DFT results

Within LDA on r2SCAN+rVV10 geometries, a free-standing ZrO2 slab (parent phase: monoclinic P21/c, orientation: (-111), cation layers: 6) (without passivation, 1 Ce_Zr per 44 Å² cell, dopants in the top cation layer) (remark: the same calculation in r2SCAN+rVV10 missed its lab check) is found to have an E_seg(Ce) vs. slab center, negative means segregation is favored of -0.892 eV per Ce.
a Pca2_1 HfO2 (100) slab in vacuum (6 cation layers) (P along c, 1×2 supercell, clean faces, 1 Ce_Hf per 51 Å² cell, dopants in the subsurface cation layer) was studied in r2SCAN on r2SCAN+rVV10 geometries (remark: the same calculation in r2SCAN+rVV10 missed its lab check), where its E_seg(Ce) vs. slab center, negative means segregation is favored equals -0.101 eV per Ce.